a NbNi3/β-Ga2O3(100) Schottky contact was studied in r2SCAN with HSE06 band edges (remark: this method failed its lab check), where its electron barrier equals 0.68 eV and its hole barrier equals 3.51 eV.
Within r2SCAN with HSE06 band edges, Ti3Ir on amorphous Al2O3 (remark: a learned potential made the glass; doubtful) is found to have a hole barrier of 4.607 eV.
a TiN/BAs(001) Schottky contact was studied in r2SCAN with HSE06 band edges (remark: this method failed a lab check: a barrier's change between two contacts on one III–V crystal; this method failed a lab check: a barrier's change between two nitrides or other such compounds on Si or Ge), where its electron barrier equals 1.69 eV and its hole barrier equals 0.07 eV.
amorphous Ta0.6Mg0.4O1.9 on GaN was studied in dielectric-dependent PBE0 (remark: a learned potential made the glass), where its theoretical insulator gap equals 6.275 eV.
Within r2SCAN with HSE06 band edges, a Pb/ZnO(10-10) Schottky contact (remark: this method failed its lab check) is found to have an electron barrier of 0.00 eV and a hole barrier of 2.50 eV.
P21/c MoO2(010) on R3m MoS2(0001) was studied in r2SCAN+rVV10 with HSE06 band edges (remark: this method failed a lab check: a barrier's change between two metals on one substrate), where its electron barrier equals 0.57 eV and its hole barrier equals 0.84 eV.
largely disordered NiZr on amorphous HfSiO4 was studied in r2SCAN with HSE06 band edges (remark: a learned potential made the glass; doubtful), where its hole barrier equals 4.915 eV.
R-3m PtCoO2(0001) on R-3 Y6WO12(10-11) was studied in r2SCAN+rVV10 with HSE06 band edges (remark: this method failed a lab check: a barrier's change between two metals on one substrate), where its electron barrier equals 1.17 eV and its hole barrier equals 3.25 eV.
Within r2SCAN with HSE06 band edges, AuCo on amorphous SiO2 (remark: a learned potential made the glass; doubtful) is found to have a hole barrier of 4.432 eV.
a LaPt5/InGaP2(110) Schottky contact was studied in r²SCAN, where its interface energy equals 0.28 J/m².
Within r2SCAN with hybrid band edges, a 4H-SiC channel with an amorphous Zn0.6Zr0.4O1.4 dielectric (remark: a learned potential made the glass) is found to have a hole barrier of 1.892 eV.
P6/mmm YSi2(10-10) on Pnma CaZrO3(010) was studied in r2SCAN+rVV10 with HSE06 band edges (remark: this method failed a lab check: a barrier's change between two metals on one substrate), where its electron barrier equals 1.95 eV and its hole barrier equals 3.69 eV.